Calculated properties

LuCu2O4 (space group I41/a), neutral oxygen vacancy, relative to the pure elements, supercell of 28 atoms by r²SCAN => formation energy 2.36 eV
Fe3Pt4PdNi4 (space group Pm), neutral palladium antisite on the iron site (next to 6 Ni, 2 Pd and 4 Pt), relative to the pure elements, supercell of 24 atoms by MACE-MPA-0 (machine-learned potential) => formation energy 0.46 eV
Ca5Mg4Y (space group P4/mmm), neutral calcium vacancy (site 3 of 3), relative to the pure elements, supercell of 40 atoms by HSE06 (remark: doubtful: it includes the strain energy of another functional's geometry) => formation energy 1.43 eV
Sr2LuWO6 (space group C2/m), neutral O interstitial, 30-atom cell, from the pure elements by r²SCAN => formation energy -3.16 eV
AcPtI, neutral platinum vacancy in a sheet, relative to the pure elements, supercell of 24 atoms by r2SCAN+rVV10 => formation energy 1.71 eV
YSc5InN7 (space group R3m), neutral nitrogen vacancy (site 2 of 7), relative to the pure elements, supercell of 42 atoms by HSE06 (remark: doubtful: it includes the strain energy of another functional's geometry) => formation energy 3.95 eV
In4Al2P3As3 (space group Pmm2), neutral arsenic antisite on the indium site (site 3 of 4), relative to the pure elements, supercell of 24 atoms by r²SCAN => formation energy 2.13 eV
La2Pd4GaAs3 (space group P-4m2), neutral interstitial boron atom, relative to the pure elements, supercell of 30 atoms by PET-MAD-S 1.6 (machine-learned potential) => formation energy 2.21 eV
Sn2GeSi9 (space group P3m1), neutral silicon vacancy (site 3 of 9), relative to the pure elements, supercell of 48 atoms by LAK (remark: doubtful: it includes the strain energy of another functional's geometry) => formation energy 2.27 eV
Ti3Nb2CN4 (space group I4mm), neutral carbon vacancy, relative to the pure elements, supercell of 50 atoms by PBEsol => formation energy 0.22 eV
NbW6Mo5 (space group Immm), neutral interstitial hydrogen atom, relative to the pure elements, supercell of 24 atoms by BEEF-vdW (remark: doubtful: it includes the strain energy of another functional's geometry) => formation energy 0.81 eV
Pd2SnTe3Se3 (space group Cm), neutral palladium vacancy (site 1 of 2), relative to the pure elements, supercell of 27 atoms by r²SCAN (remark: doubtful: it includes the strain energy of another functional's geometry) => formation energy 1.49 eV